DFT results

| crystal | symmetry | method | result | expt. |
|---|---|---|---|---|
| MgHgS$_2$ | I$\bar{4}$2d | HSE06 hybrid DFT | calculated least direct gap 2.26 eV; calculated band gap with spin-orbit coupling 2.25 eV; calculated least direct gap with spin-orbit coupling 2.25 eV | - |
| NiAs-type BaO | - | HSE06 hybrid DFT | calculated least direct gap 3.84 eV; calculated band gap with spin-orbit coupling 3.80 eV | BaO (NaCl type, Fm-3m): smallest direct gap 3.98 eV (single crystal, 2 K, direct gap at X point); BaO (phase not stated): band gap 3.8 eV (123 to 303 K) |